Q: What does r²SCAN give for the (11-20) facet of Co$_{2}$RhLa$_{6}$ (space group P-31m) (3.5 Å film)?
A: The specific surface energy is 0.86 J/m².

Task: estimate the GGA-PBEsol result for the (0 0 1) facet of NbTaHf$_{2}$Ge$_{2}$ (space group Immm) (14.7 Å film).
Answer: specific surface energy 1.97 J/m²

Q: What does HISS give for the (1 0 1) facet of GaNb$_{4}$Sb$_{2}$ (space group I4/mcm) (6.7 Å film) (remark: doubtful: it includes the strain energy of another functional's geometry)?
A: The specific surface energy is 1.97 J/m².

Task: estimate the GGA-PBEsol result for the (1 0 0) facet of Cu$_{3}$Ag$_{5}$ (space group C2/m) (9.0 Å film).
Answer: specific surface energy 1.40 J/m²

Q: What does GGA-PBEsol give for the (110) surface of Pb4GeTe5 (space group I4) (7.1 Å film)?
A: The specific surface energy is 0.31 J/m².

Q: What does HSE06 give for the (0 0 1) facet of PtCaP (space group P2$_{1}$3) (9.3 Å film) (remark: doubtful: it includes the strain energy of another functional's geometry)?
A: The specific surface energy is 1.02 J/m².

Task: estimate the r2SCAN+SOC result for the (001) surface of ScPd4Au5 (space group P-1) (18.2 Å film) (remark: doubtful: it includes the strain energy of another functional's geometry).
Answer: specific surface energy 1.37 J/m²

Q: What does PET-OMat-S (machine-learned potential) give for the (11-20) surface of Ti2Mo3 (space group R-3m) (11.0 Å film)?
A: The specific surface energy is 2.23 J/m².

Task: estimate the GGA-PBEsol result for the (1 1 0) facet of GaCoTi$_{2}$ (space group P4/mmm) (5.9 Å film).
Answer: specific surface energy 1.84 J/m²

Task: estimate the mBEEF result for the (11-20) facet of NbAlC$_{2}$ (space group R-3m) (9.3 Å film) (remark: doubtful: it includes the strain energy of another functional's geometry).
Answer: specific surface energy 2.61 J/m²

Q: What does GGA-PBEsol give for the (1 1 0) facet of NbTaVC$_{3}$ (space group I4mm) (8.7 Å film)?
A: The specific surface energy is 1.64 J/m².

Task: estimate the BEEF-vdW result for the (110) surface of Pd5Ni (space group P4/mmm) (3.8 Å film) (remark: doubtful: it includes the strain energy of another functional's geometry).
Answer: specific surface energy 1.53 J/m²

Q: What does PBEsol+D3 give for the (1 1 0) facet of Ag$_{3}$KTe$_{2}$ (space group C2/m) (8.6 Å film) (remark: doubtful: it includes the strain energy of another functional's geometry)?
A: The specific surface energy is 0.58 J/m².

Q: What does r²SCAN give for the (1 0 0) facet of ZrCaP (space group P4/nmm) (14.4 Å film)?
A: The specific surface energy is 1.27 J/m².

Q: What does SevenNet-l3i5 (machine-learned potential) give for the (1 1 0) facet of RuCs$_{2}$Cl$_{6}$ (space group Fm-3m) (10.7 Å film)?
A: The specific surface energy is 0.08 J/m².

Q: What does r²SCAN give for the (1 0 0) facet of AlNiCo$_{2}$ (space group I-4m2) (7.3 Å film) (remark: doubtful: it includes the strain energy of another functional's geometry)?
A: The specific surface energy is 2.27 J/m².

Q: What does PET-MAD-S 1.6 (machine-learned potential) give for the (1 0 0) facet of AuPtCa$_{2}$ (space group P2$_{1}$/m) (10.8 Å film)?
A: The specific surface energy is 0.59 J/m².

Task: estimate the mBEEF result for the (1 0 1) facet of YGeS (space group P4/nmm) (17.2 Å film) (remark: doubtful: it includes the strain energy of another functional's geometry).
Answer: specific surface energy 0.73 J/m²

Task: estimate the MACE-MPA-0 (machine-learned potential) result for the (100) ThCr2Si2-type HoFe₂Si₂ surface (d_slab = 3.9 Å).
Answer: specific surface energy 2.00 J/m²

Q: What does PET-OMat-S (machine-learned potential) give for the (1 1 0) facet of CdPb$_{2}$SeTe$_{2}$ (space group C2/m) (8.3 Å film)?
A: The specific surface energy is 0.14 J/m².

Q: What does N12 give for the (0 0 1) facet of ZnLa$_{2}$Ca (space group Immm) (18.4 Å film)?
A: The specific surface energy is 1.02 J/m².

Q: What does HSE06 give for the (10-10) facet of Mo$_{2}$W$_{3}$Nb$_{4}$ (space group P-3m1) (15.6 Å film) (remark: doubtful: it includes the strain energy of another functional's geometry)?
A: The specific surface energy is 3.37 J/m².

Q: What does optB86b-vdW give for the (1 0 0) facet of Ni$_{4}$YSb$_{2}$ (space group P4$_{2}$/mnm) (3.7 Å film) (remark: doubtful: it includes the strain energy of another functional's geometry)?
A: The specific surface energy is 1.57 J/m².

Q: What does HSE06 give for the (100) surface of RbHS (space group Cmcm) (9.8 Å film)?
A: The specific surface energy is 0.14 J/m².

Task: estimate the MS0 result for the (1 0 0) facet of SnPbSe$_{2}$ (space group P4/nmm) (4.4 Å film) (remark: doubtful: it includes the strain energy of another functional's geometry).
Answer: specific surface energy 0.17 J/m²

Task: estimate the r²SCAN result for the (11-20) facet of TaTi$_{3}$C$_{2}$N$_{2}$ (space group R-3m) (4.6 Å film).
Answer: specific surface energy 3.48 J/m²

Task: estimate the r2SCAN+rVV10 result for the (1 1 0) facet of Ni$_{2}$ZrSc (space group Fm-3m) (11.1 Å film) (remark: doubtful: it includes the strain energy of another functional's geometry).
Answer: specific surface energy 1.68 J/m²

Q: What does r²SCAN give for the (1 0 1) facet of WHf$_{2}$Si$_{2}$ (space group P4/mbm) (13.0 Å film)?
A: The specific surface energy is 2.66 J/m².

Task: estimate the LDA result for the (0 1 0) facet of NbAlO$_{4}$ (space group C2/c) (10.1 Å film) (remark: doubtful: it includes the strain energy of another functional's geometry).
Answer: specific surface energy 1.91 J/m²

Q: What does vdW-DF3-opt1 give for the (11-20) facet of ZnCaGe (space group P6$_{3}$/mmc) (4.2 Å film) (remark: doubtful: it includes the strain energy of another functional's geometry)?
A: The specific surface energy is 1.08 J/m².

Task: estimate the PET-MAD-S 1.6 (machine-learned potential) result for the (11-20) facet of YLaS$_{2}$ (space group R-3m) (3.9 Å film).
Answer: specific surface energy 1.16 J/m²

Q: What does GGA-PBEsol give for the (111) surface of Zr6In2N (space group Fm-3m) (10.3 Å film)?
A: The specific surface energy is 1.73 J/m².